Computed values

MoGeSi [I4mm] by r2SCAN => density of states within about 0.2 eV of the Fermi energy 0.085 states/eV per atom
CdNa [No. 59], [100] axis strained uniaxially by +1.2% by PBEsol => atomic volume 24.3 Å³/atom
ZrTi3O8 [P2/m] by PBE => atomic volume 11.2 Å³/atom
Ag3Cu3Sn2 [Pmm2] by PBEsol => lattice parameter a 4.476 Å, b lattice parameter 5.794 Å, unit-cell edge length c 4.978 Å, mass density 9.668 g/cm3, mean nearest-neighbour (NN) spacing 2.749 Å